DFT results

r²SCAN run on Mg2Ge3O8 [P4332], temperature: 300 finished: κL along c at room temperature (r2SCAN-BTE) = 12.23 W/(m K)
r2SCAN+rVV10 run on NaCl-type InTe finished: unscreened plasma frequency along a = 6.77 eV, plasma energy along the b direction = 6.77 eV, plasma frequency for light polarized along c = 6.77 eV, plasma frequency maximized over polarization directions = 6.77 eV